Calculated properties

When Th2Pa2O9 (space group P-3m1) is calculated with DFT (r2SCAN), the calculated band gap is 3.37 eV.
When CuRbSiTe2Se (space group No. 20) is calculated with r2SCAN+rVV10, the bulk modulus K is 19 GPa.
When PbInNb16Si6C8 (space group No. 174) is calculated with DFT (PBEsol), the volume per atom is 14.2 Å3/atom.
When Cu4LaCa (space group No. 44) is calculated with DFT (r2SCAN), the mass density is 6.29 g/cm^3, the E_compound − E_competing phases is 16 meV atom⁻¹, the crystal binding energy relative to isolated atoms is 3.74 eV per atom and the electronic density of states at the Fermi level N(E_F) is 0.54 per eV per atom.
When SnAlLiSiN4 (space group No. 7) is calculated with DFT (r2SCAN), the volume per atom is 11.2 Å3/atom.
When Tc2MoSi (space group No. 86) is calculated with DFT (r2SCAN), the volume per atom is 14.2 Å3/atom.
When Al7Hf2NaSi (space group No. 129) is calculated with DFT (r2SCAN), the volume per atom is 17.7 Å3/atom.
We ran DFT (r2SCAN) on the Cu2Ni3Hf (11-20) surface (space group No. 160) (without spin polarization) and found that its workfunction is 4.20 eV.